With r²SCAN ΔSCF on r²SCAN+rVV10 geometries, we obtain for a C atom (in a molecule with no bond to the surface; bonded to 2 O and C) of intact adsorbed CF3COOH on α-cristobalite SiO2(101) with 4.9 single silanols per nm² (coverage 0.61 per nm²) (remark: its lab check passed, but had no case like this; less sure, as electrons probably drifted into a level that the hole pulls down) a C 1s binding energy (referenced to the vacuum level of the adsorbate-free surface, calibrated to one measured line) of 295.85 eV.